Calculations on Os4B5 (space group P63/mmc, #194) with r²SCAN yield a V/N of 9.9 Å³ per atom.
Calculations on NaHf4SiSb2 (110) (space group I4/mcm, #140) (terminated at a different atomic plane) with r²SCAN yield a surface energy per unit area of 1.00 J/m2.
Calculations on Th2Os2I (space group P-6m2) with GGA-PBE yield a D_calc of 11.34 g cm⁻³, an energy above the lowest-energy combination of other phases of 62 meV/atom, an energy of cohesion of 6.60 eV/atom and a DOS(E_F) of 0.95 per eV per atom.
With r²SCAN, we obtain for Ca5Pt2Bi (space group I4/mcm) a V/N of 28.2 Å³ per atom.
Calculations on a (001) slab of BeNH (beryllium imide) (space group P4/nmm, #129) with r²SCAN+rVV10 yield an ionization potential (IP) of 4.22 eV.
Calculations on MgAu2I4 (space group I41/a, #88) with r²SCAN+rVV10 yield a net magnetic moment μ of 0.00 Bohr magnetons per atom.
Calculations on the (001) surface of ThOsIrSiP (space group P4/nmm) with PET-MAD, on structures that it relaxed and DFT didn't (remark: on the Th side of (001), nearest to Ir) yield a MLIP activation barrier E_a for dissociation of adsorbed N2 at MLIP-optimized geometries of 1.26 eV, a MLIP transition-state energy for N2 dissociation on MLIP-relaxed structures of -0.74 eV and a N2 dissociation final-state energy E_FS (adjacent fragments, ML potential energies and geometries) of -2.25 eV.
Calculations on K2CdSiO4 (space group P21) with HSE yield a calculated energy gap of 4.39 eV.
Calculations on RbBa2NbO5 (space group I4/mcm) with r²SCAN yield a heat of formation of -2.79 eV/atom.
With r²SCAN, we obtain for Mg4Ga3B6 (space group R-3m) a V/N of 12.1 Å³ per atom.
Calculations on CaPtGe (space group Pnma) with r²SCAN yield a D_calc of 8.69 g cm⁻³, an energy above the lowest-energy combination of other phases of -19 meV/atom, an energy of cohesion of 4.86 eV/atom and a DOS(E_F) of 0.41 per eV per atom.
With r²SCAN+rVV10, we obtain for yellow-phase rubidium lead iodide a heat of formation of -1.15 eV/atom.